With DFT-r2SCAN, we obtain for Cs2CeO3 [Cmc21] a volume of 24.1 Å³ per atom. Calculations on Cu2MgSnTe4 [I-42m] with r2SCAN+rVV10 yield a volume of 29.5 Å³ per atom. With DFT-r2SCAN, we obtain for TiW2O8 [C2/c] a volume of 11.8 Å³ per atom. With DFT-r2SCAN, we obtain for PbTiO4 [I41md] a volume of 12.2 Å³ per atom.